First-principles data

a Σ27(115) grain boundary in Cu, second form by PET-MAD (a learned potential) => excess volume 0.329 Å